Simulation summary

crystal, symmetry, method, remark, result
cubic As2Mg6NP, #225, HSE06, -, calculated minimum vertical band gap 1.511 eV; mh* (harmonic average over directions) 0.208 m₀
rhombohedral In2LuN4Sc, #166, HSE06, -, calculated minimum vertical band gap 2.865 eV
Ba3Mg2Cu2As4, P-3m1, rev-vdW-DF2, doubtful: the gap is so narrow that the bands may be crossed or inverted, calculated minimum vertical band gap 0.389 eV
rhombohedral Ge4Se4SnTe, #160, r2SCAN+rVV10, -, calculated minimum vertical band gap 0.477 eV